Simulation summary

The band of the Si-O stretch of OH bonded to Si (the 3rd highest in wavenumber of 3 such; one mode per cell) at the reacting site after the step (O)2Hf(NEtMe)2* + H2O → (O)2Hf(NEtMe)(OH)* + HNEtMe (earlier: Hf(NEtMe)4 binds at O-H and loses NEtMe as HNEtMe, then the grafted group loses NEtMe as HNEtMe to another O-H) on OH-terminated amorphous SiO$_{2}$ (4.1 OH nm⁻²) (1.5 nm² cell) was studied in r²SCAN+rVV10 (remark: one small patch, and a learned potential made the glass; the product may have lower forms), where its bond length averaged over the stretching bonds equals 1.637 Å, its Cartesian IFC between the bonded atoms in the bond direction equals 24.9 eV/Å² and its weight of the assigned motion in the band equals 67 %.